r2SCAN+rVV10 run on lead chromate (PbCrO4) (I41/amd, no. 141) finished: mass density = 5.83 g/cc, decomposition energy ΔE_d (compound minus competing phases) = 18 meV atom⁻¹, cohesion energy = 4.82 eV atom⁻¹; vs measured: PbCrO4 (P21/c): cohesive energy = 2519.2 kJ/mol (standard enthalpy of atomisation at 298 K); PbCrO4 (crocoite, P21/c): density = 5.99 g/cm³ (mean value for natural mineral)